When B₂S₂O₉ (C2, monoclinic) (scheme: MBD, parts: layers) is calculated with HSE06+MBD (on r2SCAN+D4's structures), the exfoliation energy from HSE06 with many-body dispersion is 10.5 meV/Å².